Computed values

Formula & Space group & Case & Theory & Remark & Result \\
\hline
GdTe2 & P4/nmm, tetragonal & (100) face, film 11.0 angstroms in thickness & r²SCAN & doubtful: it includes the strain energy of another functional's geometry & surface energy per unit area 0.49 J m⁻² \\
PbC2N2S2 & C2/c & neutral N-on-S antisite, 28-atom cell & HSE & - & calculated largest E_g near the Fermi energy 2.006 eV; calculated E_LUMO − E_HOMO 1.562 eV; net spin magnetisation per cell 1 μB; maximum local spin moment 0.279 μB \\
Sc2InN3 & P4/nmm, tetragonal & (100) face, film 9.6 angstroms in thickness & HSE & - & IP 3.95 eV \\
Pd2NiSiGe3 & Cm, monoclinic & - & r²SCAN & - & mass density 7.676 g/cc; average distance from each atom to its closest neighbor 2.436 angstrom; a-axis lattice constant 17.86 angstrom; unit-cell parameter b 3.828 angstrom; unit cell dimension c 6.598 angstrom; β angle of the conventional unit cell 97.02 deg \\